Simulation summary

At the r²SCAN+rVV10 level, MgIn2SnP4 (No. 121) shows a calculated Kane energy E_P of the lowest direct interband transition of 11.90 eV and a calculated optical absorption edge minus bandgap of 0.06 eV.
At the r²SCAN+rVV10 level, chalcopyrite AgGaSe2 (No. 122) shows a calculated Kane energy E_P of the lowest direct interband transition of 2.75 eV and a calculated optical absorption edge minus bandgap of 0.27 eV.
According to r²SCAN+rVV10, SrAs (No. 189) has a calculated Kane energy E_P of the lowest direct interband transition of 0.25 eV and a calculated optical absorption edge minus bandgap of 1.27 eV.
At the r²SCAN+rVV10 level, InBr (No. 63) shows a calculated Kane energy E_P of the lowest direct interband transition of 2.91 eV.
At the r²SCAN+rVV10 level, Ga4SeS3 (P3m1) shows a calculated Kane energy E_P of the lowest direct interband transition of 2.04 eV.
According to r²SCAN+rVV10, ReTc5Sn2As12 (No. 36) (gap: HSE06, wavelength: 2000, thickness: 500) has a calculated Kane energy E_P of the lowest direct interband transition of 1.02 eV.